non-crystalline InGaZnO₄ formed by cooling at 3 kelvin per picosecond, O atom (bonded to 3 Ga; 3.14 Å from the defect) at an O vacancy holding one H (charge -1; as H on metal; the missing O was bonded to 2 In and 1 Zn; nearest metals In at 1.8 Å, In at 1.8 Å, Zn at 2.0 Å, Ga at 3.0 Å and Ga at 3.4 Å) by LAK on r2SCAN geometries (remark: such values missed their lab check; a learned potential made the glass; metals trap two of the electrons, and in HSE06 such forms are almost never as stable as charge +1) => ¹⁷O quadrupolar coupling constant C_Q 5.86 MHz